First-principles data

MACE-MPA-0 (machine-learned potential) predicts that O<sub>6</sub>SSe<sub>2</sub>Yb<sub>6</sub> (P-31m, no. 162) (remark: doubtful: it relaxed to a cell whose proportions differ from the given one's by over 8%) has a volume of 18.6 Å³ per atom.
r2SCAN gives a Ti<sub>Al</sub><sup>0</sup> center (next to 8 Al and 4 Mo) in intermetallic Ti<sub>2</sub>MoAl<sub>5</sub> (P4/mmm, no. 123) (32-atom cell, from the pure elements) a defect formation energy of -0.51 eV.